DFT results

With r²SCAN (VASP, relaxed), we obtain for P for Si in plane 1 (site 3, with 6 Ti and 2 Si as neighbours) at a contact of amorphous Ti0.50Si0.50 on Si, sample 11 a segregation energy with respect to a bulk site of -1.01 eV, an n-SBH change of -0.012 eV and a volume expansion caused by the dopant of 0.338 Å^3.
With r²SCAN (our DFT code, unrelaxed), we obtain for a-Ti<sub>0.50</sub>Si<sub>0.50</sub>/Si (wide contact sample 1, dopant: B_Si, plane 4, site 1, NN: 4 Si) a segregation energy with respect to a bulk site of -0.75 eV and an n-SBH change of 0.293 eV.